β-Si₃N₄, substitutional Al on the Si site neighboring H at an interstitial site (Al_Si–Hᵢ), charge -1, spin 1/2, about Cs symmetry, nucleus: N with 2 Si at 1.70 Å and 1 Al at 1.84 Å, 2.37 Å from the atom with the most spin | r2SCAN on HSE06 geometries (remark: this charge is never the stable one; the sign means little, as η is near 1) | ¹⁴N NQCC -1.48 MHz
wurtzite AlN, substitutional O on the N site neighboring a N vacancy (O_N–V_N), charge +1, spin 1/2, about Cs symmetry, nucleus: N with 4 Al at 1.87 to 1.90 Å, 3.68 Å from the atom with the most spin, mean of 2 alike | r2SCAN on HSE06 geometries | ¹⁴N NQCC 0.24 MHz | spin density integrated over the atom's Voronoi cell 0.025 electrons
wurtzite GaN [P6₃mc, #186], substitutional Cu on the Ga site (Cu_Ga), charge 0, spin 1, about Cs symmetry, nucleus: N with 3 Ga at 1.91 to 1.95 Å and 1 Cu at 1.96 Å, 1.96 Å from the atom with the most spin, mean of 2 alike | r2SCAN on HSE06 geometries | ¹⁴N NQCC -1.01 MHz | spin density integrated over the atom's Voronoi cell 0.158 electrons